First-principles data

crystal	space group	system	method	remark	result
FeBiSbTe4	-	sheet	MS2	doubtful	electron work function 4.59 eV
Mn2Co3Ni3	P-4m2	-	MEAM (force field)	-	frequency of the lowest Γ-point optical mode (negative values denote imaginary frequencies) 139.8 cm-1
VFe5Co4	P4/mmm	-	r2SCAN	doubtful	net magnetization 1.97 Bohr magnetons per atom
SrZrO3	R3m	using the SrTiO3 cell parameters	PET-MAD-S 1.6+D3(BJ) (machine-learned potential)	-	frequency of the lowest Γ-point optical mode (negative values denote imaginary frequencies) -112.6 cm-1
ordered SnZnS1.5Se0.5	P3m1	-	PBEsol	-	calculated electronic band gap 0.57 eV
rhombohedral BiAlO3	-	under +3.6% shear between [0001] and [1-100]	PBE	doubtful	orientationally averaged effective hole mass (harmonic average) 1.671 m_e
ordered Si0.25Ge0.75C	P-43m	uniaxial strain ∥ [001]: +2%, transverse dimensions constant	SevenNet-0 (machine-learned potential)	-	strain energy 4.010 meV atom⁻¹; uniaxial normal stress (compression negative) 5.367 GPa
CaHg2As2	I4/mmm	-	LDA	doubtful: it includes the strain energy of another functional's geometry	ΔE_f -0.32 eV atom⁻¹
GaAl2As2Sb	P3m1	-	r2SCAN	-	incompressibility 65 GPa
ordered Sn0.1875Si0.3125Ge0.5	Pmm2	-	PET-MAD-S 1.6 (machine-learned potential)	-	incompressibility 66 GPa
Ti5NiBSi2	Amm2	(001)-plane biaxial strain: -1%	WC	-	calculated electronic band gap 0.00 eV
CuTiN2	P6_3/mmc	-	PBEsol	-	atomic volume 9.4 Å³/atom